DFT results

When Sn3PbS4 (tin lead sulfide) (Pm-3m, No. 221) is calculated with r2SCAN meta-GGA, the formation energy is -0.45 eV per atom.

We ran GGA-PBE on a (1 0 0)-oriented surface of LaScSi (lanthanum scandium silicide) (I4/mmm, No. 139) (6.5-Å-thick slab) and found that its work function is 3.19 eV.